First-principles data

LiIr(SO4)2 (space group C2/m, no. 12); r2SCAN meta-GGA; E_coh (SOC) 4.44 eV atom⁻¹
C6H18Cl4P2W (space group P21/c, no. 14); r2SCAN+rVV10; E_coh (SOC) 3.90 eV atom⁻¹